First-principles data

r2SCAN meta-GGA run on Ti5B6 (space group Cmmm) finished: average QTAIM atomic volume of Ti = 9.4 Å3, average QTAIM atomic volume of B = 10.5 Å3
r2SCAN meta-GGA run on Ti3Co2Au (space group P4/mmm) finished: formation enthalpy = -0.37 eV atom⁻¹
r2SCAN meta-GGA run on ScMgB4 (space group P6/mmm) finished: λ at the reflectance dip = 420 nm, reflectance at the dip = 28 %
r²SCAN+rVV10 run on Hf3ZrS8 (space group R-3m) finished: elastic stiffness constant C11 = 147 GPa, elastic stiffness constant C12 = 28.6 GPa, elastic stiffness constant C13 = 9.6 GPa, elastic stiffness constant C33 = 33.3 GPa, elastic stiffness constant C44 = 4.6 GPa, elastic stiffness constant C14 = 1.2 GPa
r2SCAN meta-GGA run on K3ScGe2O7 (space group P63/mmc) finished: electron density-of-states effective mass = 0.56 m0, effective conduction band density of states (300 K) = 1e+19 per cm³, energy of the next conduction band above the lowest one = 0.50 eV, effective mass (holes) = 2.4 m0, valence-band density-of-states effective mass = 4.1 m0, effective density of states at the valence band edge at 300 K = 2.1e+20 per cm³
r2SCAN meta-GGA run on calcium ruthenium trioxide (space group Pnma) finished: elastic stiffness constant C44 = 64.9 GPa, elastic stiffness constant C55 = 110 GPa, elastic stiffness constant C66 = 87.3 GPa
r2SCAN meta-GGA run on La8Ge5P (space group I-4) finished: La 5d partial density of states at the Fermi level per eV per La atom = 1.13, La 4f partial density of states at the Fermi level per eV per La atom = 0.084, Ge 4s partial density of states at the Fermi level per eV per Ge atom = 0.009, Ge 4p partial density of states at the Fermi level per eV per Ge atom = 0.11, P 3p partial density of states at the Fermi level per eV per P atom = 0.059
r2SCAN meta-GGA run on Mg5Pd4Ga (space group P4/mmm) finished: per-atom electron population of the occupied Pd(4d) states = 9.7, mean energy of the filled palladium 4d states measured from the Fermi level = -3.25 eV, per-atom electron population of the occupied Ga(4s) states = 1.6, mean energy of the filled gallium 4s states measured from the Fermi level = -6.04 eV, per-atom electron population of the occupied Ga(4p) states = 2.8, mean energy of the filled gallium 4p states measured from the Fermi level = -3.03 eV
r2SCAN meta-GGA run on ScPdAuZn (space group F-43m) finished: bulk modulus = 129 GPa
HSE06 hybrid DFT run on La3CuO6 (space group Cmc21) finished: calculated electronic band gap = 2.13 eV
r2SCAN meta-GGA run on Sc6PtSe2 (space group P-62m) finished: electric field gradient Vzz at Se = -4.91 ×10²¹ V/m², asymmetry parameter of the electric field gradient at Se = 0.00
r²SCAN+U run on Ba4Mn3ZrO12 (space group R-3m) finished: electron density-of-states effective mass = 25 m0, effective conduction band density of states (300 K) = 3.2e+21 per cm³, separation between the lowest conduction band and the next one of the same spin = 0.00 eV, effective mass (holes) = 2.9 m0, valence-band density-of-states effective mass = 2.4 m0, effective density of states at the valence band edge at 300 K = 9.2e+19 per cm³
r²SCAN+rVV10 shifted to the HSE06 gap run on SrAu2Se2 (space group I41/amd) finished: calculated offset of the absorption onset above the band gap = 0.29 eV, optical absorption edge at 10 μm⁻¹ (direct transitions only) = 3.03 eV, direct-transition absorption coefficient α(589 nm) = 0.00 per μm, ideal solar cell efficiency for a 0.5 μm thick absorber with direct absorption only = 9.9 %
r2SCAN meta-GGA run on Ti3Au4Sn4 (space group I-42m) finished: in-plane (ab) hole effective mass = 0.54 m0
r²SCAN+rVV10 run on C16H16ClMnN2O3 (space group P21) finished: average spin moment per Mn atom including induced moments = 4 Bohr magnetons
HSE06 hybrid DFT run on Na2Ag2CaCl6 (space group C2/m) finished: calculated electronic band gap = 4.59 eV